| Formula | System | Method | Remark | Transition level above valence band of amorphous InGaZn4O7 (+1/0) [eV] |
|---|---|---|---|---|
| interstitial H near the a-Al2O3/a-InGaZn4O7 interface | z = 3.9 Å into a-InGaZn4O7 (z = 0 at interface 2), nearest bonded atoms 1 O at q = +1, 1 In and 1 Zn at q = -1 | HISS | one site in one model; one charge is only metastable; includes a wider rearrangement of the stack; its depth differs with its charge; the same calculation in HSE06 missed its lab check | 5.40 |
| interstitial H near the a-HfO2/a-InGaZn4O7 interface | d = 3.4 Å from interface 1 into a-InGaZn4O7, bonding: 1 O (q = +1), 2 Zn (q = -1) | HISS | one site in one model; one charge is only metastable; a charge may be bound only by the small cell; the same calculation in HSE06 missed its lab check | 6.15 |